| compound | symmetry | case | measured | method | result |
|---|---|---|---|---|---|
| PtAs₂O₆ | P3̄1m, no. 162 | - | - | r²SCAN | ρ_calc 7.57 g/cm3; decomposition energy ΔEd (compound minus competing phases) 114 meV atom⁻¹; E_coh 4.10 eV atom⁻¹ |
| Hg₆B₈O₁₅ | C2/c, no. 15 | - | - | r2SCAN+rVV10 | ρ_calc 6.49 g/cm3; decomposition energy ΔEd (compound minus competing phases) 35 meV atom⁻¹; E_coh 5.23 eV atom⁻¹ |
| KVBr₃ | P6₃/mmc, no. 194 | - | - | r2SCAN+rVV10 | ρ_calc 3.85 g/cm3; E_coh 3.62 eV atom⁻¹ |
| BaAu₂O₄ | Fmmm, no. 69 | treated as non-magnetic | - | r2SCAN+rVV10 | ρ_calc 8.26 g/cm3; E_coh 4.17 eV atom⁻¹ |
| orthorhombic Sb₂Se₃ | - | - | density = 5.81 g/cm³ (300 K), cohesive energy = 2.82 eV per atom (heats of formation) | PBE | ρ_calc 5.33 g/cm3; decomposition energy ΔEd (compound minus competing phases) -43 meV atom⁻¹; E_coh 2.91 eV atom⁻¹ |
| LiBeSbO₄ | Imma, no. 74 | - | - | r²SCAN | ρ_calc 5.14 g/cm3; decomposition energy ΔEd (compound minus competing phases) 178 meV atom⁻¹; E_coh 4.75 eV atom⁻¹ |
| MnB₃ | C2/m, no. 12 | - | - | r²SCAN | ρ_calc 4.89 g/cm3; decomposition energy ΔEd (compound minus competing phases) 35 meV atom⁻¹; E_coh 5.69 eV atom⁻¹; N(EF) 0.18 per eV per atom |
| Cs₂NaCrCl₆ | Fm3̄m, no. 225 | - | - | r2SCAN+U+rVV10 | ρ_calc 3.45 g/cm3; decomposition energy ΔEd (compound minus competing phases) -17 meV atom⁻¹ |
| Sr₂NiCoN₂ | P4₂/mnm, no. 136 | - | - | r²SCAN | ρ_calc 5.32 g/cm3; E_coh 4.36 eV atom⁻¹; N(EF) 0.255 per eV per atom |
| LuPtSi | Pnma, no. 62 | - | - | PBE | ρ_calc 12.24 g/cm3; decomposition energy ΔEd (compound minus competing phases) -57 meV atom⁻¹; E_coh 5.93 eV atom⁻¹; N(EF) 0.39 per eV per atom |
| TlC₁₉F₅ | P1, no. 1 | treated as non-magnetic | - | r2SCAN+rVV10 | ρ_calc 3.21 g/cm3; E_coh 6.66 eV atom⁻¹ |
| TiMn₆Ga₂Ge₄ | P6/mmm, no. 191 | - | - | r²SCAN | ρ_calc 7.34 g/cm3; E_coh 3.68 eV atom⁻¹; N(EF) 0.373 per eV per atom |
| Pt₆Sn₂Si | P6̄2m, no. 189 | - | - | r²SCAN | ρ_calc 16.06 g/cm3; decomposition energy ΔEd (compound minus competing phases) 107 meV atom⁻¹; E_coh 5.50 eV atom⁻¹; N(EF) 0.19 per eV per atom |
| MnPdGe | Pnma, no. 62 | - | - | r²SCAN | ρ_calc 8.38 g/cm3; decomposition energy ΔEd (compound minus competing phases) 21 meV atom⁻¹; E_coh 4.12 eV atom⁻¹; N(EF) 0.46 per eV per atom |
| Fe₆SiP | P4/mmm, no. 123 | - | - | PBE | ρ_calc 7.58 g/cm3; decomposition energy ΔEd (compound minus competing phases) 64 meV atom⁻¹; E_coh 4.96 eV atom⁻¹; N(EF) 0.64 per eV per atom |
| CaGaN | P4/nmm, no. 129 | - | CaGaN (phase not stated): density = 4.29 g/cm³ (tetragonal) | PBE | ρ_calc 4.22 g/cm3; decomposition energy ΔEd (compound minus competing phases) -39 meV atom⁻¹; E_coh 3.98 eV atom⁻¹; N(EF) 0.15 per eV per atom |